Simulation summary

One Kr atom in Y2Si2O7 (amorphous) (at one cell's bottleneck, in a ring of 4 Y, 1 Si and 5 O atoms, centred 1.51 Å from the nearest atom of the undisturbed glass, closest contact Kr to O 2.53 Å, at the transition state) was studied in r²SCAN+rVV10 (remark: a learned potential made the glass; bonds of the glass change; counted from a lower form of the glass; a lower path may be missing), where its maximum guest harmonic frequency in the frozen-host approximation equals 220 1/cm and its 2nd highest harmonic frequency of the guest (host atoms fixed) equals 140 1/cm. Within PBEsol on HSE06 geometries, the Sn_Hf–O_i complex in monoclinic HfO2 (charge +1, spin 1/2, about C1 symmetry, nucleus: O with 1 Sn at 2.03 Å, 2 Hf at 2.08 to 2.13 Å and 1 O at 2.32 Å, 2.32 Å from the atom with the most spin) is found to have a ¹⁷O Fermi contact term of -10.2 MHz, an axial component of the ¹⁷O hyperfine tensor, (A∥ − A_iso)/2 of -14.3 MHz, a quadrupolar coupling constant χ of oxygen-17 of -3.81 MHz and a N↑ − N↓ in the atom's Voronoi cell of 0.088 electrons. The etch step *Al + *NH2 + HBr(g) → *Al-Br + NH3(g) (HBr turning NH2 into NH3; once the site has reacted with 1 HBr) on (10-10) face of AlN with one F adsorbed on each topmost Al site and one H on each topmost N site (0.93 nm² surface cell) was studied in r²SCAN+rVV10 (remark: the reference surface relaxed to a lower form; the saddle covers only a later part of the step), where its Al-Br distance at the transition state (a bond that the reaction forms) equals 2.82 Å, its N-H distance at the transition state (a bond that the reaction forms) equals 1.06 Å, its scissile Br–H bond length in the transition structure equals 1.99 Å, its transition-state N-Al bond length, shorter of the two bonds broken equals 1.98 Å and its transition-state N-Al bond length, longer of the two bonds broken equals 2.69 Å. Within transition-state theory on HSE06-D3(BJ)//r²SCAN+rVV10, the reaction O-B(NMe2)2* + H2O → O-B(NMe2)(OH)* + HNMe2 (co-reactant's ligand exchange; following O-H* + B(NMe2)3 → O-B(NMe2)2* + HNMe2; the grafted B is bonded to one O of the surface) on (101) face of α-cristobalite (SiO2) bearing 4.9 single silanols (≡Si–OH) per square nanometre (1.63 nm² supercell) (remark: r2SCAN+rVV10 missed its lab check on barriers; a lower path may exist) is found to have a log10 of the gas-surface reaction rate per available site (s⁻¹) at a reactant partial pressure of 1 Torr and 100 °C of -2.1, a log10 of the gas-surface reaction rate per available site (s⁻¹) at a reactant partial pressure of 1 Torr and 200 °C of -1.3, a log10 of the gas-surface reaction rate per available site (s⁻¹) at a reactant partial pressure of 1 Torr and 300 °C of -0.8, a log10 of the gas-surface reaction rate per available site (s⁻¹) at a reactant partial pressure of 1 Torr and 400 °C of -0.4, a decadic logarithm of the unimolecular rate constant (s⁻¹) for reaction of the adsorbed complex at 100 °C of -0.5 and a decadic logarithm of the unimolecular rate constant (s⁻¹) for reaction of the adsorbed complex at 200 °C of 2.2. Ru on Sc's site at the coherent twin boundary on (111) in Al3Sc [Pm-3m] (a mirror twin) was studied in r²SCAN (VASP), where its Q_Bader(Ru), site nearest the fault plane equals -2.6 e, its minimum Ru–Al separation for the site nearest the fault plane equals 2.548 Å, its Ru off-site displacement (site nearest the fault plane) equals 0.38 Å, its Bader charge on Ru in the bulk-like region far from the fault equals -2.8 e, its smallest ruthenium–aluminum separation well away from the fault equals 2.522 Å and its off-center displacement of Ru far from the fault equals 0.48 Å. Ir(111)/Ru(0001) (coherent interface, interfacial solute: Zn) (solute coverage 1 atom per 0.77 nm², 1:1 coincidence cell, 0° rotation, Ru strained 0.5% and 0.5%) was studied in RPBE (remark: the same calculation in r2SCAN missed its lab check; an idealized interface, with no sites tried inside the Ru; the conductor would break within itself first), where its free-surface minus interface segregation energy per solute atom (Rice-Wang, negative = embrittling), with the solute on the Ir fracture surface equals -0.64 eV. Within rev-vdW-DF2, the Cu(111)-mediated cleavage of adsorbed cyclo[CH(O)CHCHCHCH] into surface-bound C5H5 and O fragments (remark: this method missed its lab check) is found to have an intrinsic activation energy of the surface step, from the adsorbed reactant of 0.42 eV. Within r²SCAN molecular dynamics, the recoil ejection of SiH from the surface of initially bare Si(111), with adatoms and rest atoms (2×2), then modified (added H: 1.3 per nm²) (whole SiH group kicked along the outward surface normal, 3 Si–Si bonds to the surface, group's Si atom 1.49 Å below the topmost atom, 1.54 nm² cell, 0 K) (remark: this method missed its lab check on differences between elements' cohesive energies) is found to have a recoil energy at the ejection threshold of 8.88 eV and a recoil threshold in units of the frozen-atom removal energy of 1.27. An O atom (bonded to 1 In and 2 Ga; 3.16 Å from the defect) (the higher in coupling of 2 such) at interstitial H (charge +1; as a hydroxyl; nearest metals Ga at 2.5 Å, In at 2.9 Å, In at 2.9 Å, Ga at 3.0 Å and Ga at 3.2 Å) in non-crystalline In-Ga oxide of metal composition In:Ga = 1:2 was studied in LAK on r²SCAN geometries (remark: such values missed their lab check; a learned potential made the glass; the structure isn't a minimum in HSE06), where its C_Q (e²qQ/h) of ¹⁷O equals 4.72 MHz. An O atom (bonded to 3 Ga at 1.82 to 2.01 Å) in amorphous Ga-Zn oxide (Ga:Zn = 5:1) (defect-free, quenched sample 3) was studied in HSE06 on r²SCAN geometries (remark: such values missed their lab check; a learned potential made the glass), where its C_Q (e²qQ/h) of ¹⁷O equals 7.04 MHz. Within r²SCAN ΔSCF on r²SCAN+rVV10 geometries, a surface Ge atom (bonded to H and 2 Ge, and to O of the adsorbate; level with the adsorbate-free surface's top heavy atom) beside reacted MoO2Cl2 (inserted into a surface Ge-Ge bond) on 2×1-reconstructed Ge(100) slab with both atoms of every dimer singly H-terminated (surface coverage 0.78 nm⁻²) (remark: its lab check passed, but had no case like this; a 3p hole stands in for the 3d one; other products may be lower) is found to have a Ge 3d5/2 binding energy (referenced to the vacuum level of the adsorbate-free surface, calibrated to one measured line) of 34.67 eV, a ΔEB(Ge 3d5/2) relative to the substrate line of 1.01 eV, an initial-state term of ΔEB(Ge 3d5/2) relative to the substrate line of 0.59 eV and a Ge 3d5/2 core-level shift from the substrate line (final-state part only) of 0.42 eV. one substitutional Ir at a first-layer Ti site on Si/Ti-terminated TiSi2(131) (C54 structure) (c > b > a cell setting) was studied in r²SCAN+rVV10 on rescaled rev-vdW-DF2 geometries (remark: the same calculation in rev-vdW-DF2 missed its lab check on pure metals), where its Ir_Ti defect formation energy with chemical potentials from solid Ir and solid Ti equals -0.76 eV and its E_seg (vs. equivalent site 4.6 Å deep, negative when this site is preferred) equals -1.23 eV. Within transition-state theory on RPBE with r²SCAN+rVV10's prefactor, a single Na atom adsorbed on Ir(111) (remark: the same calculation in r2SCAN+rVV10 missed its lab check on barriers; only a scale, as the barrier is under 3 kT) is found to have a jump rate per path along the easiest diffusion direction at 25 °C of 5.8e+11 s⁻¹, a jump rate per path along the easiest diffusion direction at 100 °C of 6.7e+11 s⁻¹, a jump rate per path along the easiest diffusion direction at 250 °C of 8e+11 s⁻¹ and a jump rate per path along the easiest diffusion direction at 400 °C of 8.8e+11 s⁻¹. An O atom (bonded to 2 Ga and 1 Zn at 1.86 to 1.89 Å) in amorphous Ga-Zn oxide (Ga:Zn = 1:2) (defect-free, quenched sample 6) was studied in HSE06 on r²SCAN geometries (remark: such values missed their lab check; a learned potential made the glass), where its C_Q (e²qQ/h) of ¹⁷O equals 4.71 MHz. Within HSE06 on r²SCAN+rVV10 geometries, monoclinic (P21/c) HfO2 with Sr on 3.12% of the cation sites and Mo on 3.12% of the cation sites (stress-free, one quasi-random Hf30SrMoO64 cell) (remark: not checked against measurements) is found to have an energy difference from the polar Pca2_1 phase, E − E(Pca2_1) of -55.8 meV per formula unit. One O atom captured by the W monovacancy in W2C [#162] (O coordinated by 3 W and 1 C, vacancy formation energy included, O referenced to O2 gas and removed W to elemental W) was studied in PBEsol on rescaled r²SCAN geometries (remark: not checked against measurements), where its solution energy without ZPE correction equals 0.10 eV and its impurity solution energy after r2SCAN zero-point correction equals 0.14 eV. Within GGA-PBEsol, magnesium replacing tungsten at the 71-degree mixed (1/2)⟨111⟩ dislocation in W [#229] (Burgers vector b = 1/2⟨111⟩, ξ = ⟨111⟩, glide on (110), linear defect density of 1 per 8.2 Å) (remark: the same calculation in r2SCAN missed its lab check) is found to have an Eb to the dislocation, positive if attractive of 0.61 eV. Within B3LYP-D4/C-PCM, the third transition state in the aqueous cleavage of the Ge-Ge bond of GeH(GeH3)(OH)-GeH3 (a cluster model of germanium) by F⁻ with NH4⁺ (3 further explicit waters, etchant at 1 mol/L, its parts already together, direct path with no adduct; at this point: H transfer) is found to have a length of the Ge–Ge bond to the leaving group of 4.193 Å and an absolute value of the imaginary frequency of 1314 1/cm. the cleavage of adsorbed SiH3Cl to adsorbed SiH2Cl plus adsorbed H on Ni/Si-terminated NiSi(111) precovered to 1.9 dmap per nm² (1.54 nm² cell, dmap: 1-dimethylamino-2-propoxide) was studied in RPBE//rev-vdW-DF2 (remark: the layer rearranges into a lower form than its reference; the layer has a lower arrangement that the search missed), where its Ea of the reverse step, with the products adsorbed apart as the reference equals 1.27 eV. Cd on Ga's site next to Mn on Ga's site in wurtzite GaN [P63mc] (charge -1, spin 2, about Cs symmetry, nucleus: Ga with 4 N at 1.95 Å, 3.18 Å from the atom with the most spin, mean of 2 alike) was studied in HSE06 hybrid DFT (remark: the isotropic part lacks core polarization), where its smallest-magnitude principal value of the ⁶⁹Ga hyperfine tensor equals 9.06 MHz, its gallium-69 hyperfine parameter along the principal axis of second-strongest coupling equals 9.38 MHz and its ⁶⁹Ga A-tensor eigenvalue of largest magnitude equals 11.3 MHz. Within optB88-vdW//rev-vdW-DF2, the reaction Co(acac)3* → Co(CH3C(O)CHC(CH2)O)(acac)2* + H* on Si-terminated CoSi2(111) precovered with 2.0 N(CH3)2 per nm² (1.49 nm² cell, acac: acetylacetonate) (remark: the same calculation in rev-vdW-DF2 missed its lab check on clean surfaces' barriers) is found to have an intrinsic activation energy of the surface step, from the adsorbed reactant of 1.47 eV and an ETS relative to the gas-phase reactant of 0.15 eV. 3C-SiC (space group F-43m) with 1.56% of the C atoms replaced by Mg (7.6×10²⁰ cm⁻³) (neutral dopants in a periodic supercell, lattice constants fixed at the undoped r2SCAN values, 3m site symmetry, without SOC) was studied in HSE06 on r²SCAN geometries (remark: not checked against measurements; another form is close in energy, and other methods may prefer it), where its calculated average energy of the lowest dopant band in the gap above the VB edge equals 1.34 eV, its calculated bottom of the lowest dopant-induced band in the gap, with respect to the VBM equals 1.22 eV, its calculated E_top − E_VBM of the lowest in-gap impurity band equals 1.69 eV, its filling fraction of the lowest-lying in-gap impurity band equals 100 %, its share on Mg of the lowest impurity band in the gap equals 4 % and its weight on atoms neighboring Mg of the lowest impurity band in the band gap equals 42 %. Within r²SCAN+rVV10, polar orthorhombic (Pca21) Hf0.5Zr0.5O2 with Sr on 3.12% of the cation sites and compensating vacancies on 1.56% of the O sites ((001) film at +1% biaxial strain, one quasi-random Zr16Hf15SrO63 cell, uniform polarization reversal with the polar and spacer layers swapping roles) is found to have an average anion displacement relative to the cations of 0.517 Å and an anion effective charge Z_eff averaged over its displacement of -1.92 e. the post-reaction complex of the gas-phase protolysis ZrF3I + HI → ZrF2I2 + HF (S = 0) was studied in ωB97X-D3(BJ), where its S − ΣS(free reactants) at 298 K, 1 bar equals -123.8 J/(mol K) and its total Hirshfeld charge of the reactant 1 fragment equals -0.07 e.